Computed values

| Compound | Space group | Functional | Longitudinal speed of sound in a polycrystal [km/s] | Transverse speed of sound in a polycrystal [km/s] | Elastic Debye temperature [K] |
|---|---|---|---|---|---|
| O1 Ti4 | Pm-3m | MACE-MPA-0 (machine-learned potential) | 6.501 | 3.223 | 448.6 |